{"formula": "Mg5Mn2Fe3H20", "sg": "#146", "xc": "r2SCAN meta-GGA", "highest magnetic moment on any atom [μ_B]": 3.84, "J_s [T]": 0.26, "min(E_non-FM) − E_FM [meV per magnetic atom]": -42}
{"formula": "Y7Cu16TiO32", "sg": "#1", "xc": "r2SCAN+U", "crystal density [g/cc]": 6.11, "energy relative to competing phases [meV/atom]": 25}
{"formula": "YGeNbO6", "sg": "P21/c", "xc": "HSE06 hybrid DFT", "calculated VBM–CBM gap [eV]": 4.62}
{"formula": "Ru3BiSb5", "sg": "#7", "xc": "HSE06 hybrid DFT", "calculated direct band gap [eV]": 0.71}
{"formula": "MgSeO4·3H2O", "sg": "#198", "xc": "r2SCAN meta-GGA", "remark": "with most of the surface rearranged", "area-averaged γ of the equilibrium crystal shape (ECS) [J/m^2]": 0.29, "Wulff area ratio A_{hkl}/A_total for the dominant form [%]": 92, "flatness of the crystal's equilibrium form": 1, "elongation of the equilibrium crystal shape": 1, "ECS sphericity": 0.92, "formation energy of a 5 nm nanoparticle [eV/atom]": -1.235}
{"formula": "Co3NiIr4As24", "sg": "R-3", "xc": "r2SCAN meta-GGA", "crystal density [g/cc]": 7.87, "energy relative to competing phases [meV/atom]": 21, "cohesive energy [eV/atom]": 3.98, "DOS at the Fermi level [per eV per atom]": 0.23}
{"formula": "La2BC", "sg": "C2/m", "case": "(100) surface", "xc": "r2SCAN meta-GGA", "O adsorption energy (r2SCAN) [eV]": -2.90}
{"formula": "BaBi4Ti4O15 (barium bismuth titanate)", "sg": "#9", "xc": "r2SCAN meta-GGA", "calculated VBM–CBM gap [eV]": 1.86, "experimental value": "BaBi4Ti4O15 (phase not stated): band gap 3.3 eV (powder)"}
{"formula": "Bi5Ti2Ta15Nb2O54", "sg": "#1", "case": "(101)-oriented surface", "xc": "r2SCAN meta-GGA", "surface energy γ [J/m^2]": 0.97}
{"formula": "Hg8Cd7PtO16", "sg": "#14", "case": "(021)-oriented surface", "xc": "r2SCAN meta-GGA", "remark": "may be polar", "surface energy γ [J/m^2]": 0.52}
{"formula": "V3Mn2", "sg": "#166", "xc": "r2SCAN meta-GGA", "crystal density [g/cc]": 6.75, "cohesive energy [eV/atom]": 4.24, "DOS at the Fermi level [per eV per atom]": 0.747}
{"formula": "NaBe2BO4", "sg": "#121", "xc": "r2SCAN meta-GGA", "formation energy per atom [eV/atom]": -2.49}
{"formula": "Sc4O", "sg": "#194", "xc": "DFT (PBEsol)", "shear modulus G [GPa]": 43, "Young's modulus [GPa]": 108}
{"formula": "FeSi22O44(AsO4)", "sg": "#1", "xc": "r2SCAN meta-GGA", "crystal density [g/cc]": 2.74, "energy relative to competing phases [meV/atom]": 20, "cohesive energy [eV/atom]": 6.30}
{"formula": "Nb3F7", "sg": "#139", "xc": "r2SCAN+rVV10", "incompressibility [GPa]": 40}
{"formula": "Sc3B5Sb", "sg": "#63", "xc": "r2SCAN meta-GGA", "crystal density [g/cc]": 4.50, "cohesive energy [eV/atom]": 5.85, "DOS at the Fermi level [per eV per atom]": 0.322}